DFT results

[PBEsol ΔSCF on r2SCAN+rVV10 geometries] fluorinated β-Ga2O3(010) (terminal F 2.9 nm⁻², bridging F 8.7 nm⁻²), surface Ga atom (bonded to 3 F and 3 O; 1.5 Å below the adsorbate-free surface's top heavy atom) beside reacted SiMe3Cl (split into C3H9Si (on F) and Cl (on Ga)), adsorption density 0.73 nm⁻² (remark: its lab check passed, but had no case like this; the surface is metastable, as it has a lower form; other products may be lower): binding energy offset of the gallium 2p3/2 photoemission peak from the substrate's own peak = -0.15 eV